An O atom (bonded to 2 In and 2 Zn at 1.98 to 2.27 Å) in amorphous InGaZnO4 of low density (5.24 g/cm³) (defect-free, quenched sample 8) was studied in r2SCAN with semicore states (remark: such values missed their lab check; a learned potential made the glass), where its electric quadrupole coupling constant C_Q of the O-17 nucleus equals -1.74 MHz.